Simulation summary

LAK + Landauer transport gives B at the symmetric (11-24)[1-100] tilt GB in Ru (hcp) (interstitial, 1.55 solute atoms per nm²) (remark: the same calculation in r2SCAN missed its lab check on pure metals' clean boundaries; may not be converged) an added area-specific resistance vs. the undoped boundary of -0.045 fΩ m², a specific resistance (resistance × area) of 0.704 fΩ m², a 1 − T̄ (T̄ = mean electron transmission probability) of 55.5 % and a Landauer conductance per unit cross-sectional area of 0.7875 ×10¹⁵ S/m². PBEsol + Landauer transport predicts that N at the Σ13 (510)[001] symmetric tilt grain boundary in bcc Mo (interstitial, 3.95 solute atoms per nm²) (remark: the same calculation in r2SCAN missed its lab check on pure metals' clean boundaries; may not be converged) has an added area-specific resistance vs. the undoped boundary of 0.292 fΩ m², a specific resistance (resistance × area) of 0.852 fΩ m², a 1 − T̄ (T̄ = mean electron transmission probability) of 52.0 % and a Landauer conductance per unit cross-sectional area of 0.6104 ×10¹⁵ S/m². r²SCAN + Landauer transport predicts that Cl at the Σ3 (112) symmetric tilt boundary with a [1-10] tilt axis in fcc copper (substituting for Cu, 1.6 solute atoms per nm²) (remark: this method missed its lab check on pure metals' clean boundaries; may not be converged) has an added area-specific resistance vs. the undoped boundary of 0.252 fΩ m², a specific resistance (resistance × area) of 0.357 fΩ m², a 1 − T̄ (T̄ = mean electron transmission probability) of 28.7 % and a Landauer conductance per unit cross-sectional area of 0.8035 ×10¹⁵ S/m². r²SCAN + Landauer transport gives Co at the Σ5 (001) twist grain boundary in fcc Rh (substituting for Rh, 1.38 solute atoms per nm²) (remark: this method missed its lab check on pure metals' clean boundaries; what a magnetic solute adds depends strongly on the functional; may not be converged) an added area-specific resistance vs. the undoped boundary of 0.034 fΩ m², a specific resistance (resistance × area) of 0.432 fΩ m², a 1 − T̄ (T̄ = mean electron transmission probability) of 50.7 % and a Landauer conductance per unit cross-sectional area of 1.173 ×10¹⁵ S/m².